Computed values

Q: What does HSE06 hybrid DFT give for an oxygen divacancy (V_O–V_O) in α-Al2O3 (net spin 0 μB at charge 0 and 1 μB at charge -1) (remark: such energies were too low in their lab check)?
A: The vertical photoionization energy (electron release from charge -1) is 2.30 eV and the vertical emission energy if radiative (hole capture at charge -1) is 5.82 eV.

Task: estimate the HSE06 hybrid DFT result for F incorporated on the O sublattice (F_O) in hexagonal La2O3 (on the O site with 6 La neighbours at a mean 2.73 Å, net spin 0 μB at charge +1 and 1 μB at charge 0) (remark: such energies were too low in their lab check).
Answer: vertical photoionization energy (electron release from charge 0) 1.26 eV

Task: estimate the HISS result for P incorporated on the O sublattice (P_O) in β-Ga2O3 [#12] (on the O site with 3 Ga neighbours at a mean 1.91 Å, net spin 0 μB at charge +3 and 1 μB at charge +2, in a metastable form at charge +3) (remark: it has rearranged away from the named sites; one charge is never the lowest (negative U); such values missed their lab check).
Answer: vertical photoionization energy (electron release from charge +2) 4.61 eV

Task: estimate the HSE06 hybrid DFT result for a complex of an In monovacancy and F incorporated on the O sublattice (V_In–F_O) in bixbyite In2O3 [#206] (on the In site with 6 O neighbours at a mean 2.19 Å, net spin 1 μB at charge +1 and 0 μB at charge 0) (remark: one charge is never the lowest (negative U); a lower electronic state was found; such energies were too low in their lab check).
Answer: vertical photoionization energy (electron release from charge 0) 2.14 eV

Q: What does r2SCAN meta-GGA give for F on O's site in cubic Y2O3 [Ia-3] (net spin 1 μB at charge 0 and 0 μB at charge -1, in a metastable form at charge 0) (remark: it has rearranged away from the named sites; such energies were too low in their lab check)?
A: The vertical photoionization energy (electron release from charge -1) is 1.49 eV.

Task: estimate the HISS result for a complex of a H interstitial defect and F incorporated on the O sublattice (H_i–F_O) in HfZrO4 [#7] (on the O site with 1 Hf + 2 Zr neighbours at a mean 2.11 Å, net spin 0 μB at charge 0 and 1 μB at charge -1) (remark: one charge is never the lowest (negative U); such values missed their lab check).
Answer: vertical photoionization energy (electron release from charge -1) 1.67 eV

Task: estimate the HISS result for B on Si's site next to a vacancy of N in β-Si3N4 [P63/m] (on the N site with 3 Si neighbours at a mean 1.73 Å, net spin 1 μB at charge -1 and 0 μB at charge -2) (remark: one charge is never the lowest (negative U); the pair isn't bound at some charges; such values missed their lab check).
Answer: vertical photoionization energy (electron release from charge -2) 3.68 eV and vertical emission energy if radiative (hole capture at charge -2) 2.95 eV